Computed values

When an In atom (bonded to 5 O; 3.41 Å from the defect) at interstitial H (charge +1; as a hydroxyl; nearest metals In at 2.6 Å, In at 2.6 Å, In at 2.8 Å, Ga at 3.3 Å and In at 3.3 Å) in non-crystalline InGaZnO4 is calculated with HSE06 on r²SCAN geometries (remark: such values missed their lab check, which had only other elements; a learned potential made the glass), the C_Q (e²qQ/h) of ¹¹⁵In is -140 MHz.